Calculated properties

| compound | case | method | remark | result |
|---|---|---|---|---|
| bare Mo(110) | reaction Ru(tmm)(CO)3 → Ru(tmm)(CO)2* + CO* (Ru(tmm)(CO)3 = tricarbonyl(trimethylenemethane)ruthenium), 1.12 nm² cell | RPBE//r2SCAN+rVV10 | r2SCAN+rVV10 missed its lab check on barriers; a lower path may exist | transition-state energy (relative to the separated reactants) -2.24 eV |
| bare Cu(111) | reacted Br2 (split into 2 × Br (on Cu)), coverage 1.14 per nm² | r2SCAN on r2SCAN+rVV10 geometries | other products may be lower | work function with the adsorbate 4.93 eV |
| Hf-site Al in amorphous Hf41Si11N48 | mean value over the sites sampled | PBEsol on r2SCAN geometries | not checked against measurements; a learned potential made the glass; some hops differ from the host atom's; some hops end in hardly any well; sites were chosen for an easy hop of the host's atom | activation energy of the vacancy hop relative to Hf's own (barrier difference less binding) -1.10 eV |
| rearranged form of fluorinated β-Ga2O3(010), with terminal F and bridging F, after adsorbing 2.9 HF per nm² | removal of one surface atom as H2O(g), 1.37 nm² cell | RPBE//r2SCAN+rVV10 | not checked against measurements; a rebuilt layer, which a real surface needn't reach; an upper bound | removal energy (at the easiest site found, with any ligands taken from the surface) 0.89 eV |